Q: What does ωB97X-D3(BJ) give for the homogeneous gas reaction in which HfI4 and GeH4 swap ligands to yield HfHI3 and GeH3I?
A: The Hf-I distance (reacting bond in the first reactant) is 2.64 Å, the Hf-I Mayer bond order (reacting bond in the first reactant) is 1.26, the Hirshfeld charge on the Hf in the first reactant is 0.39 e, the Ge-H distance (reacting bond in the second reactant) is 1.53 Å, the Ge-H Mayer bond order (reacting bond in the second reactant) is 0.96 and the Hirshfeld charge on the Ge in the second reactant is 0.24 e.

Task: estimate the ωB97X-D3(BJ) result for the prereaction complex for the ligand exchange HfHI3(g) + BH3(g) → HfH2I2(g) + BH2I(g) (2S+1 = 1).
Answer: Hf-I distance (bond that the reaction breaks) 2.65 Å, Hf-I Mayer bond order (bond that the reaction breaks) 1.27, B-H distance (bond that the reaction breaks) 1.26 Å, B-H Mayer bond order (bond that the reaction breaks) 0.64, Hf-H distance (bond that the reaction forms) 2.09 Å and Hf-H Mayer bond order (bond that the reaction forms) 0.31